Calculated properties

CdHg3S10Zn6 (space group Pm, monoclinic) / DFT-LDA (remark: doubtful: it includes the strain energy of another functional's geometry) / ΔH_mix relative to Hg2Zn3S5 (R3m) and Cd2Zn3S5 (R3m) -1.573 meV atom⁻¹